hexagonal TaCoNi₄ in P6/mmm / r2SCAN + SOC / m_orb(Co) for M ∥ c 0.028 μ_B / local orbital moment on Ta for spin quantisation along the a axis -0.007 μ_B
monoclinic CrS₆F₂ in C2/m / r2SCAN + SOC / Cr orbital magnetic moment (spin quantization axis along b) -0.011 μ_B
VPd5P in P4/mmm / r2SCAN + SOC / m_orb(V) for M ∥ c 0.006 μ_B / local orbital moment on V for spin quantisation along the a axis 0.004 μ_B
Fe2Ru2Ir5 in C2/m / r2SCAN + SOC / orbital magnetic moment of iron with spins along [−0.14 0 1] 0.092 μ_B / orbital magnetic moment of ruthenium with spins along [−0.14 0 1] 0.008 μ_B / Ru orbital magnetic moment (spin quantization axis along b) 0.018 μ_B